First-principles data

Task: estimate the r²SCAN result for trigonal Ru3Ir2Co [P-3m1] (remark: doubtful).
Answer: G_H 195.8 GPa, Hill-averaged Young's modulus 484.4 GPa, single-crystal elastic constant C11 621.1 GPa, single-crystal elastic constant C12 175.6 GPa, single-crystal elastic constant C13 144.8 GPa and single-crystal elastic constant C33 593.2 GPa

Task: estimate the HSE06 result for the (10-11) facet of rhombohedral Pd3S2 [R32] (slab thickness = 8.7 Å).
Answer: work function Φ 5.0 eV

Task: estimate the evGW0@r2SCAN result for a substitutional Ba impurity at the Ca site (BaCa) in orthorhombic CaF2 (dopant: Ba, 6.25%).
Answer: computed maximum bandgap in the neighbourhood of the Fermi energy 11.42 eV and computed E_gap (HOMO-LUMO) 11.42 eV
Measurements on undoped CaF2 (Fm-3m) find a band gap of 12.6 eV.

Task: estimate the LDA result for a (110) film of FeCo5Al4 (about 8 Å thick, with Ga for the outermost Al).
Answer: magnetization M 0.5 μB/atom

Task: estimate the MS-PBEl result for the (11-20) facet of WC-type ZrSe (slab thickness = 5.3 Å).
Answer: work function Φ 3.5 eV

Task: estimate the B3LYP result for a substitutional Pb impurity at the Al site (PbAl) in tetragonal CuZn2AlTe4 [I-42m] (1 in every 5 substituted).
Answer: computed maximum bandgap in the neighbourhood of the Fermi energy 0.856 eV, net spin magnetization integrated over the cell 1 μB and highest spin moment of any atom 0.118 μB

Task: estimate the HSE06 result for the (100) facet of monoclinic Ag2Al [C2/m] (slab thickness = 19.8 Å).
Answer: work function Φ 4.2 eV

Task: estimate the LDA result for the (100) surface of NpRu2Si2 [I4/mmm] (4.1 Å film).
Answer: DOS near E_F (about ±0.2 eV) 2.267 states/eV per atom and spin polarization near the Fermi level 73.32 %

Task: estimate the PBEsol result for the (11-20) facet of trigonal Co3PtNi2 [P3m1] (slab thickness = 5.1 Å).
Answer: surface energy per unit area 2.5 J m⁻²

Task: estimate the PBEsol result for monoclinic Rb5TlCl2Br4 [Cm].
Answer: formation energy -1.7 eV/atom

Q: What does rVV10 give for a sheet of CuB2C8N8 [C2/m] (2 layers)?
A: The energy of cleavage is 0.5 J m⁻².

Q: What does r2SCAN+D4 give for a substitutional Au impurity at the Hg site (AuHg) (site 2 of 2) in triclinic ordered Mg0.5Hg0.5Se [P1] (dopant: Au, 12.5%)?
A: The net spin magnetization integrated over the cell is 1 μB and the highest spin moment of any atom is 0.302 μB.

Q: What does r²SCAN give for monoclinic RbH4VO2F4 [C2/c]?
A: The lattice parameter along the a axis is 11.96 angstrom, the unit-cell parameter b is 6.283 angstrom and the unit cell dimension c is 9.123 angstrom.

Task: estimate the PBEsol result for monoclinic MnCo4Ni8 [C2/m] (remark: without LO-TO splitting).
Answer: top zone-centre optical mode 294 cm⁻¹

Q: What does r²SCAN give for orthorhombic In2Ga3P4As [Imm2]?
A: The lattice parameter along the a axis is 4.006 angstrom, the unit-cell parameter b is 4.006 angstrom and the unit cell dimension c is 28.51 angstrom.

Q: What does r²SCAN give for the (10-10) facet of hexagonal Sc2ZrAl6 [P6/mmm] (slab thickness = 19.9 Å)?
A: The surface energy per unit area is 1.4 J m⁻².